amorphous Ga2O3, O atom (bonded to 3 Ga; 2.99 Å from the defect) at interstitial H (charge +1; as a hydroxyl; nearest metals Ga at 2.4 Å, Ga at 2.5 Å, Ga at 2.7 Å, Ga at 3.1 Å and Ga at 3.3 Å); HSE06 on r2SCAN geometries (remark: such values missed their lab check; a learned potential made the glass; includes a lasting rearrangement of the glass); quadrupole coupling C_Q of ¹⁷O 6.16 MHz
Al(CH2CHCH2)I(a) → Al(CH2CHCH2)(a) + I(a) on CoAl(110)-Al/Co; optB88-vdW//rev-vdW-DF2 (remark: this method puts whole depositions too far uphill); reaction energy (each species adsorbed separately) -0.38 eV
dried amorphous SiO2, with strained, exposed Si and 1.4 free OH per nm², surface Si atom (bonded to 3 O, and to O of the adsorbate; 1.0 Å below the adsorbate-free surface's top heavy atom) beside reacted EtCOOH (split into C3H5O2 (on Si) and H (on O)), coverage 0.69 per nm²; HSE06 ΔSCF on r2SCAN+rVV10 geometries (remark: its lab check passed, but had no case like this; one small patch, and a learned potential made the glass; the surface is metastable, as it has a lower form; other products may be lower); core-level Si 2p3/2 binding energy (from the vacuum level of the adsorbate-free surface, calibrated to one measured line) 109.61 eV; core-level Si 2p3/2 binding-energy shift (relative to the substrate's own line) 0.76 eV
a-SiCN:H with 39 at.% H (modeled as Si36N22C28H54), reaction Si-CH3 + CH3OH → Si-OCH3 + CH4 of one molecule with one Si-CH3 bond, one bond picked for low TS energy, initial length 1.87 Å, attacked Si coordination: 2 N + 2 C, leaving C coordination: 3 H + 1 Si (109°, 110°, 114° to the bond), values at the TS; r2SCAN+rVV10 (remark: the glass is a bond-switching model); imaginary wavenumber with the rest of the glass held still 563 cm-1; distance from the attacked Si to the leaving C 2.23 Å; distance from the attacked Si to the molecule's O 1.89 Å; distance from the molecule's O to the transferred H 1.06 Å; distance from the leaving C to the transferred H 1.62 Å
clean monoclinic ZrO2(-111) surface after O-to-S exchange at 10.5 sites per nm², A = 1.33 nm² per surface cell; HSE06//r2SCAN+rVV10 (remark: a rebuilt layer, which a real surface needn't reach); highest occupied level of the slab's upper half (relative to vacuum) -7.14 eV; lowest unoccupied level of the slab's upper half (relative to vacuum) -4.47 eV
amorphous In-Zn oxide (In:Zn = 1:5), O atom (bonded to 4 Zn; 3.30 Å from the defect) at an O vacancy holding one H (charge -1; as H on metal; the missing O was bonded to 4 Zn; nearest metals Zn at 1.8 Å, Zn at 1.9 Å, Zn at 2.1 Å, Zn at 2.7 Å and Zn at 3.1 Å); HSE06 on r2SCAN geometries (remark: such values missed their lab check; a learned potential made the glass; it may ionize in a larger cell; metals trap two of the electrons, and in HSE06 such forms are almost never as stable as charge +1); quadrupole coupling C_Q of ¹⁷O 1.98 MHz
GaAl7N8 (space group Cm), As_{Al}, atomically ordered alloy, substitution at the 2a Wyckoff site, 4 neighbouring N atoms, average site–N distance 1.90 Å; r2SCAN with HSE06 band edges (remark: a charge may not be stable; the host's gap may be too narrow); transition level above valence band (0/-1) 4.54 eV; transition level below conduction band (0/-1) 0.69 eV; transition level above valence band (-1/-2) 4.60 eV; transition level below conduction band (-1/-2) 0.63 eV
isolated neutral Ba–Os diatomic system, zero of energy at infinitely separated atoms, lowest electronic state obtained; scalar-relativistic PBE0 (remark: not checked against measurements; lacks spin-orbit coupling, which matters here); interaction energy (2 Å apart) -0.589 eV; interaction energy (2.2 Å apart) -2.093 eV